First-principles data

crystal; system; theory; average nearest-neighbor distance [angstrom]; slab thickness d between the centres of the outermost atoms [angstrom]; closest atom–atom distance [angstrom]
zinc blende CdTe; (110) slab, t_film = 11.5 Å; GGA-PBEsol; 2.777; 9.616; 2.757